Calculated properties

| Formula | Symmetry | Case | Functional | Remark | Result | experimental value |
|---|---|---|---|---|---|---|
| MnP-type PtGe | Pnma | (001) plane strained biaxially by -0.8% | DFT (PBEsol) | - | density of states within about 0.2 eV of the Fermi level 0.255 states/eV per atom; energy relative to the unstrained cell 1.716 meV/atom; mean in-plane stress, positive in tension -1.918 GPa | - |
| FeNi | Pmm2 | - | DFT (PBE) | - | density of states within about 0.2 eV of the Fermi level 0.823 states/eV per atom; spin polarisation near the Fermi level -60.15 %; largest spin moment on one atom 2.678 μB | Fe0.5Ni0.5 (alloy, Fm-3m): ordered moment 2.54 μB (single crystal, for Fe, 300 K, disordered, neutron scattering) |
| Al3Cu | Pm-3m | - | DFT (PBE) | - | density of states within about 0.2 eV of the Fermi level 0.352 states/eV per atom; shear modulus (Hill average) 37.79 GPa; Young's modulus (Hill average) 99.95 GPa; Poisson's ratio (Hill average) 0.322; longitudinal speed of sound in a polycrystal 6.043 km/s; transverse speed of sound in a polycrystal 3.094 km/s | - |
| AlInTe3 | Cm | - | optB88-vdW | - | density of states within about 0.2 eV of the Fermi level 0.289 states/eV per atom | - |
| CoRh | P-6m2 | (10-10) plane strained biaxially by +2.4% | DFT (PBEsol) | - | density of states within about 0.2 eV of the Fermi level 1.155 states/eV per atom; mean Fermi velocity 3.482 10⁵ m/s; spin polarisation near the Fermi level -16.98 %; largest spin moment on one atom 1.946 μB; energy relative to the unstrained cell 19.30 meV/atom; mean in-plane stress, positive in tension 10.24 GPa | - |
| GaIn3Te4 | P3m1 | in the In3GaSe4 lattice | PBE+D3(BJ) | - | density of states within about 0.2 eV of the Fermi level 0.047 states/eV per atom | - |
| IrRu3 | Imm2 | (100) plane strained biaxially by +0.8% | DFT-LDA | - | density of states within about 0.2 eV of the Fermi level 0.803 states/eV per atom; mean Fermi velocity 5.987 10⁵ m/s | - |
| RuPbO3 | Pm-3m | - | WC | - | density of states within about 0.2 eV of the Fermi level 0.603 states/eV per atom; spin polarisation near the Fermi level -3.19 %; largest spin moment on one atom 0.806 μB | - |
| PdCoGeSi | P21 | - | DFT-LDA | - | density of states within about 0.2 eV of the Fermi level 0.437 states/eV per atom | - |
| NiFeB2 | Pmc21 | -2.25% strain along the [100] axis, no transverse cell relaxation | DFT (PBE) | doubtful | density of states within about 0.2 eV of the Fermi level 0.337 states/eV per atom | - |
| Cd4S3Se | C2/m | (001) plane strained biaxially by -0.5% | PBE+D3 | - | density of states within about 0.2 eV of the Fermi level 0.062 states/eV per atom | - |
| TiHfN2 | P-6m2 | - | SCAN | - | density of states within about 0.2 eV of the Fermi level 0.253 states/eV per atom | - |
| NbHf2CN2 | Imm2 | - | DFT (PBEsol) | - | density of states within about 0.2 eV of the Fermi level 0.320 states/eV per atom | - |
| NbWO4 | Cmmm | -1.5% [010] uniaxial strain | DFT-LDA | - | density of states within about 0.2 eV of the Fermi level 0.479 states/eV per atom; energy relative to the unstrained cell 4.592 meV/atom; uniaxial stress, positive in tension -8.379 GPa | - |
| VWN | P4/nmm | - | r2SCAN meta-GGA | - | density of states within about 0.2 eV of the Fermi level 0.400 states/eV per atom | - |
| Nb2Ta2ZrN5 | I4/mmm | - | PBEsol+SOC | doubtful | density of states within about 0.2 eV of the Fermi level 0.406 states/eV per atom | - |